First-principles data

Nd4NI3Cl2 [C2/m, #12] by r2SCAN+rVV10 (remark: 4f levels left out) => calculated E_gap 0.00 eV